According to PBEsol, the (112̄0) surface plane of KTe (space group P6₃/mmc, no. 194) (5.6 Å thin film) has a VBM depth below vacuum of 2.99 eV.
According to r2SCAN+D3(BJ), the (100) surface plane of Ag₂HgGeTe₄ (space group I4̄2m, no. 121) (15.8 Å thin film) has a VBM depth below vacuum of 5.61 eV.
According to r2SCAN+rVV10, a neutral At monovacancy (next to 1 Mg and 2 Sn) in a sheet of MgSnAt₄ (cell size N_atoms = 36) has a VBM depth below vacuum of 4.74 eV.
At the mBEEF level, the (010) surface plane of Y₂Se₃ (space group C2/c, no. 15) (6.0 Å thin film) shows a VBM depth below vacuum of 5.70 eV.
According to PBEsol, the (112̄0) surface plane of NaAcPo₂ (space group R3̄m, no. 166) (4.8 Å thin film) has a VBM depth below vacuum of 4.82 eV.
At the LDA level, the (100) surface of SrTcO3 (space group C2/m) (6.1 Å film) shows a VBM depth below vacuum of 3.20 eV.
According to r2SCAN, the (100) surface plane of MgHg₄Se₅ (space group I4̄m2, no. 119) (6.5 Å thin film) has a VBM depth below vacuum of 5.44 eV.
According to HISS, the (101) surface plane of LaAgF₄ (space group P4/mmm, no. 123) (6.6 Å thin film) has a VBM depth below vacuum of 8.26 eV.
According to rev-vdW-DF2, a free-standing 2D crystal of RaGa₂Br₆ (space group R3, no. 146) (2-layer-thick film) (remark: doubtful) has a VBM depth below vacuum of 6.86 eV.
According to HSE06, the (110) surface of KBaHgSb (space group F-43m) (11.6 Å film) has a VBM depth below vacuum of 3.16 eV.
According to PBEsol, the (112̄0) surface plane of MgCdSSe (space group P3m1, no. 156) (8.3 Å thin film) has a VBM depth below vacuum of 6.24 eV.
At the HSE12s level, the (010) surface of Cd4SSe3 (space group C2/m) (7.9 Å film) (remark: doubtful: this k-mesh is coarse for a metal) shows a VBM depth below vacuum of 5.59 eV.